{"formula": "Ruddlesden–Popper O10Sr4V3", "xc": "DFT (r2SCAN)", "rigidity modulus [GPa]": 97, "Young's modulus E [GPa]": 244}
{"formula": "monoclinic cesium manganese oxide Cs2Mn2O3", "sg": "P21/c, no. 14", "case": "temperature: 300", "xc": "Boltzmann equation in PET-OMat, on a structure that the potential relaxed and DFT didn't", "coherence fraction κC/κL at 300 K (MLIP, BTE) [%]": 17.00, "Γ_4ph/Γ_total of heat-carrying modes (300 K, BTE, ML potential) [%]": 11.0, "phonon MFP at 50% of cumulative κL at 300 K from the Boltzmann transport equation with an MLIP [nm]": 18.4, "a-axis lattice thermal conductivity at 300 K (BTE, machine-learned potential) [W m⁻¹ K⁻¹]": 1.77, "BTE-calculated LTC along the b axis at 300 K using a machine-learning force field (MLFF) [W m⁻¹ K⁻¹]": 1.23, "c-axis lattice thermal conductivity at 300 K from the Boltzmann transport equation with a machine-learned potential [W m⁻¹ K⁻¹]": 1.43}
{"formula": "triclinic F2OSb", "sg": "P-1, no. 2", "xc": "the Bethe-Salpeter equation (on r2SCAN's bands)", "BSE binding energy of the lowest singlet exciton [eV]": 0.496, "singlet–triplet energy gap ΔEST [meV]": 326.3, "f_osc (first bright exciton, optimal polarization) [per nm³]": 4.9, "total oscillator strength density of the lowest-lying bright exciton [per nm³]": 1.62, "splitting between the lowest singlet and the first non-dark singlet [meV]": 0.000, "splitting between the lowest singlet and the lowest bright exciton [meV]": 0.000}
{"formula": "monoclinic cesium indium gallium antimonide Cs6InGaSb4", "sg": "P21/m, no. 11", "xc": "DFT (r2SCAN)", "net magnetic moment μ [Bohr magnetons per atom]": 0.00}
{"formula": "rhombohedral F3N", "sg": "R3c, no. 161", "xc": "rev-vdW-DF2", "crystal density [g/cc]": 1.89}
{"formula": "orthorhombic praseodymium osmium silicide PrOs4Si2", "sg": "Cmmm, no. 65", "xc": "DFT (r2SCAN)", "crystal density [g/cc]": 14.01, "E_hull (compound itself excluded from the hull) [meV/atom]": 33, "electronic density of states at the Fermi level N(EF) [per eV per atom]": 0.55}
{"formula": "monoclinic MgP4Si2Zn", "sg": "Pc, no. 7", "xc": "an optimally tuned hybrid (PBE-based, with a spin-orbit correction)", "min. direct gap minus Eg (optimally tuned hybrid DFT) [eV]": 0.17}
{"formula": "Li2Rh3As", "sg": "P-3m1", "xc": "DFT (r2SCAN)", "crystal density [g/cc]": 8.83, "E_hull (compound itself excluded from the hull) [meV/atom]": 7, "cohesive energy per atom [eV atom⁻¹]": 4.19, "electronic density of states at the Fermi level N(EF) [per eV per atom]": 0.36}
{"formula": "rhombohedral calcium titanium tin oxide Ca2TiSnO6", "sg": "R3, no. 146", "case": "temperature: 300", "xc": "Boltzmann equation in PET-MAD, on a structure that the potential relaxed and DFT didn't", "coherence fraction κC/κL at 300 K (MLIP, BTE) [%]": 5.10, "Γ_4ph/Γ_total of heat-carrying modes (300 K, BTE, ML potential) [%]": 3.0, "phonon MFP at 50% of cumulative κL at 300 K from the Boltzmann transport equation with an MLIP [nm]": 54.3, "a-axis lattice thermal conductivity at 300 K (BTE, machine-learned potential) [W m⁻¹ K⁻¹]": 8.15, "BTE-calculated LTC along the b axis at 300 K using a machine-learning force field (MLFF) [W m⁻¹ K⁻¹]": 8.15, "c-axis lattice thermal conductivity at 300 K from the Boltzmann transport equation with a machine-learned potential [W m⁻¹ K⁻¹]": 6.95}
{"formula": "CoSbS", "sg": "P213", "case": "(100) surface, no spin", "xc": "r2SCAN+rVV10", "surface energy per unit area [J/m2]": 1.22}
{"formula": "tetragonal B2Se4Zn", "sg": "I-4, no. 82", "case": "(103) face", "xc": "DFT (r2SCAN)", "surface energy per unit area [J/m2]": 0.39}
{"formula": "SrMnO2", "sg": "R-3m", "xc": "r2SCAN+U", "net magnetic moment μ [Bohr magnetons per atom]": 0.00}